First-principles data

formula  symmetry  system  observed  method  remark  result
amorphous multicomponent oxide with In, Ga and Zn cations in a mole ratio of 10:1:1  -  In atom (bonded to 5 O; 3.84 Å from the defect) at interstitial H (charge +1; as a hydroxyl; nearest metals Ga at 2.4 Å, In at 2.6 Å, In at 2.9 Å, In at 3.1 Å and In at 3.3 Å)  -  r²SCAN  such values missed their lab check, which had only other elements; a learned potential made the glass; includes a lasting rearrangement of the glass  ¹¹⁵In NQCC (C_Q) 242 MHz; quadrupole asymmetry parameter η 0.46
complex formation in aqueous solution according to [Ag(H<sub>2</sub>O)<sub>4</sub>]⁺ + NH<sub>3</sub> ⇄ [Ag(NH<sub>3</sub>)(H<sub>2</sub>O)]⁺ + 3 H<sub>2</sub>O  -  -  -  ωB97M-V/SMD//B3LYP-D4 with 12 explicit outer waters  this method missed its lab check; the method's mean absolute error on like measurements is 1.8 log units  log K for binding at 25 °C 2.3; Δ<sub>r</sub>G° at 25 °C -13.1 kJ/mol
baddeleyite-type HfO<sub>2</sub>  -  Ta interstitial defect, spin magnetic moments of 0 and 1 μB in charge states +5 and +4, respectively  -  HISS  the same atoms are lower as another defect; an unsure charge correction; such values missed their lab check  ΔE<sub>rel</sub> at q = +5, initial geometry q = +4 1.00 eV; S<sub>HR</sub> in charge state +5, from the geometry of charge state +4 23; effective phonon energy ħΩ in charge state +5, along the +5/+4 configuration coordinate 36 meV; ΔE<sub>rel</sub> at q = +4, initial geometry q = +5 1.03 eV; S<sub>HR</sub> in charge state +4, from the geometry of charge state +5 24; effective phonon energy ħΩ in charge state +4, along the +5/+4 configuration coordinate 37 meV
single Pt atom adsorbed on a suspended 2H-MoTe<sub>2</sub> monolayer  -  -  -  rev-vdW-DF2  the same atoms are lower as another defect; not checked against measurements  defect formation energy in the neutral charge state, with the Pt chemical potential set by fcc Pt 2.36 eV
silicon dangling bond back-bonded to three silicon atoms near the interface of HfO<sub>2</sub> with Si(001)  -  0.7 Å deep in Si, interface 2, bottom Si(001)/HfO<sub>2</sub> interface  -  HSE06  one site in one model; shallow levels aren't counted  stable charge state q for E<sub>F</sub> = E<sub>V</sub> (Si) 0.00 e; stable charge state at the Si CBM -1 e
SrPt2Cd4  P42/mnm  r2SCAN structure  -  PBEsol  -  resistivity–mean free path product for transport along a, constant-λ approximation 17.1 ×10⁻¹⁶ Ω m²; resistivity–mean free path product for transport along c, constant-λ approximation 11.9 ×10⁻¹⁶ Ω m²; ratio λ/⟨σ⟩ of mean free path to direction-averaged conductivity (constant λ) 14.9 ×10⁻¹⁶ Ω m²
Si dangling bond bonded to three C atoms near the interface between nitrided SiO<sub>2</sub> and the polar faces of 4H-SiC  -  0.7 Å into the 4H-SiC from interface 1, the Si face, (0001), of 4H-SiC against nitrided SiO2  -  TASK  one site in one model; shallow levels aren't counted  trap charge state in equilibrium with E<sub>F</sub> at E<sub>v</sub> of 4H-SiC 1 e; q(E<sub>F</sub> = E<sub>C</sub>), 4H-SiC -1 e
B2 MgHg  -  -  a = 3.44 Å (CsCl type)  PBEsol  -  unit-cell edge length a 3.437 Å
gas-phase dissociative ionization e⁻ + AlMe3(py) → AlMe3 + pyridine⁺ + 2 e⁻  -  py: pyridine  -  B2GP-PLYP-D3(BJ)//ωB97X-D3(BJ)  not checked against measurements  0 K thermochemical threshold energy 10.26 eV
wurtzite InN  P63mc  interstitial C, in the growth that favours it most, with chemical potentials relative to the elements of 0 eV for C  -  r2SCAN with HSE06 band edges + a hydrogenic model with r2SCAN's band mass  an unsure finite-size correction; a lower state may be missing; not checked against measurements  defect formation energy at the valence band maximum (q = +3) -0.05 eV; defect formation energy at the valence band maximum (q = +2) 0.58 eV; defect formation energy at the valence band maximum (q = +1) 1.24 eV; defect formation energy at the valence band maximum (q = 0) 1.91 eV
otherwise hydrogen-terminated Si(110) surface  -  band of the rock of AsH2 bonded to Si (mixed with the bend of SiH bonded to three Si; one mode per cell) at the reacting site after the step AsH3(g) → AsH2* + H* (at two bonded surface atoms (bare Si and bare Si)), cell area 1.3 nm²  -  r2SCAN+rVV10  the product may have lower forms  harmonic frequency 625 cm⁻¹; ν̃_harm with H replaced by ²H 469 cm⁻¹
dissociation of AlHI into AlI and H in the gas phase  -  -  -  r2SCAN-D4//ωB97X-D3(BJ)  not checked against measurements  BDE at 0 K 1.80 eV